Q: What does r²SCAN give for Ba2FeF6 (I4/mmm)?
A: The net magnetization is 0.0 Bohr magnetons per atom.

Task: estimate the r2SCAN+U result for Ni3CoO4 (Pm-3m).
Answer: net magnetization 0.0 Bohr magnetons per atom

Experiment gives NiMnO3 (R-3) a saturation moment per atom of 0.152 μB (0 K).
Task: estimate the r2SCAN+rVV10 result for NiMnO3 (#63) (remark: the magnetic order is undecided).
Answer: net magnetization 0.2 Bohr magnetons per atom

Task: estimate the r²SCAN result for KGdGeS4 (P21).
Answer: net magnetization 0.0 Bohr magnetons per atom

Q: What does HSE06 give for defect chalcopyrite HgAl2Te4?
A: The net magnetization is 0.0 Bohr magnetons per atom.

Q: What does PBEsol give for Ni5Sb (#12)?
A: The net magnetization is 0.0 Bohr magnetons per atom.

Q: What does r²SCAN give for GdPd2Cd (Fm-3m)?
A: The net magnetization is 0.0 Bohr magnetons per atom.

Q: What does r2SCAN+D4 give for antimony telluride (Sb2Te3) (#15)?
A: The net magnetization is 0.0 Bohr magnetons per atom.

Q: What does PBE give for perovskite YVO3 (#62)?
A: The net magnetization is 0.4 Bohr magnetons per atom.

Task: estimate the r²SCAN result for KSi2BO6 (R3).
Answer: net magnetization 0.0 Bohr magnetons per atom

Q: What does PBE give for YbCuGa3 (#12)?
A: The net magnetization is 0.0 Bohr magnetons per atom.

Task: estimate the r2SCAN+U+rVV10 result for MnTiI5 (#12) (remark: the magnetic order is undecided).
Answer: net magnetization 0.9 Bohr magnetons per atom

Task: estimate the r²SCAN result for KNaLa2O4 (#119).
Answer: net magnetization 0.0 Bohr magnetons per atom

Q: What does r2SCAN+rVV10 give for Tl4InS3 (#87)?
A: The net magnetization is 0.0 Bohr magnetons per atom.

Q: What does r2SCAN+rVV10 give for Cu4TiS4 (#121)?
A: The net magnetization is 0.0 Bohr magnetons per atom.

Q: What does r²SCAN give for BaIrPdAs2 (#139)?
A: The net magnetization is 0.0 Bohr magnetons per atom.

Task: estimate the r²SCAN result for Nb3Mo3AlSn (#146).
Answer: net magnetization 0.0 Bohr magnetons per atom

Q: What does r²SCAN give for Mn3CBi (#221) (remark: the magnetic order is undecided)?
A: The net magnetization is 0.0 Bohr magnetons per atom.

Q: What does r2SCAN+rVV10 give for Cs3AlO3 (#12)?
A: The net magnetization is 0.0 Bohr magnetons per atom.

Task: estimate the PBE result for MnGaSi (P4/nmm).
Answer: net magnetization 0.5 Bohr magnetons per atom

Task: estimate the HSE06 result for Li4CuNCl2 (Immm).
Answer: net magnetization 0.0 Bohr magnetons per atom

Task: estimate the r²SCAN result for NiSnSbAs (P-1).
Answer: net magnetization 0.0 Bohr magnetons per atom

Task: estimate the r2SCAN+rVV10 result for NaSiB5 (#99).
Answer: net magnetization 0.0 Bohr magnetons per atom

Q: What does r2SCAN0 give for magnesium carbonate (MgCO3) (#182)?
A: The net magnetization is 0.0 Bohr magnetons per atom.

Task: estimate the PBE result for Mg2Co3Si (#166).
Answer: net magnetization 0.5 Bohr magnetons per atom

Q: What does r2SCAN+U give for FeIrO4 (I41md)?
A: The net magnetization is 0.0 Bohr magnetons per atom.

Task: estimate the r2SCAN+rVV10 result for FeF2·2H2O (#71).
Answer: net magnetization 0.0 Bohr magnetons per atom

Task: estimate the r²SCAN result for Mn2TeSe (#160).
Answer: net magnetization 0.0 Bohr magnetons per atom

Q: What does r2SCAN+U+rVV10 give for TlCrF3 (P3121)?
A: The net magnetization is 0.8 Bohr magnetons per atom.

Task: estimate the r2SCAN+rVV10 result for RbAuF6 (#148).
Answer: net magnetization 0.0 Bohr magnetons per atom

Q: What does r²SCAN give for CsMg2Zn2P3 (#115)?
A: The net magnetization is 0.0 Bohr magnetons per atom.

Task: estimate the r²SCAN result for rubidium phosphide (Rb3P) (#225).
Answer: net magnetization 0.0 Bohr magnetons per atom